DFT results

One impact of a neutral 8 eV He atom on pristine tungsten (100) surface (incident along the normal, on a line that passes 1.63 Å from W at the top and 1.06 Å from W 1.5 Å below the top, slab at 0 K, at the moment of the greatest force on the projectile) was studied in r²SCAN molecular dynamics (remark: one trajectory, not a mean), where its force felt by the impacting particle equals 11.4 eV/Å, its projectile–W nearest-neighbor distance equals 1.43 angstrom, its projectile depth below the topmost host atom (negative if above) equals 0.54 angstrom and its projectile kinetic energy equals 1.11 eV. Within r²SCAN molecular dynamics, one impact of a neutral 4 eV Xe atom on pristine platinum (111) surface (incident at 45° from the normal, on a line that passes 1.08 Å from Pt at the top and 1.87 Å from Pt at the top, slab at 0 K, at the moment of the greatest force on the projectile) (remark: one trajectory, not a mean) is found to have a force felt by the impacting particle of 4.7 eV/Å, a projectile–Pt nearest-neighbor distance of 2.41 angstrom, a projectile depth below the topmost host atom (negative if above) of -1.97 angstrom and a projectile kinetic energy of 1.93 eV.